First-principles data

Calculations on Nb3N2 (R-3c) with r2SCAN yield a net magnetic moment μ of 0.00 μ_B/atom.